DFT results

GdFe4Al8 in I4/mmm by r2SCAN → average vacancy-set energy 1.94 eV
A-site-ordered perovskite DyCu3Mn4O12 by r2SCAN (remark: 4f moments left out) → maximum local moment m_max 2.71 Bohr magnetons, volume magnetization μ0M 0.62 T, magnitude of the spin polarization at the Fermi level 100 %, energy gain of the FM state over the most stable alternative spin configuration -85 meV per magnetic atom
Si2Te in Cmcm by r2SCAN → E_f -0.01 eV atom⁻¹
Hf5TaC4 in C2/m, dilute H solute by r2SCAN → E_sol(H_C) -0.91 eV, solution energy of H on the C site at saturation 0.12 eV, misfit volume of substitutional hydrogen on the carbon sublattice -0.7 Å3
HgTi6N4 in Cmcm by r2SCAN+rVV10 → incompressibility 217 GPa
Ag4In3 in I4/mmm, (310) surface by r2SCAN → work function φ 4.08 eV
HfMo2O8 in P-31c, scheme: MBD-FI, parts: layers by HSE06+TS (on r2SCAN+D4's structures) → exfoliation energy from HSE06 with the Tkatchenko–Scheffler correction 38.7 meV/Å^2
TaPtTe5 in Cmcm by r2SCAN+D4 → density ρ 8.43 g/cm3, formation energy with respect to competing phases -10 meV atom⁻¹, density of states at the Fermi level 0.20 per eV per atom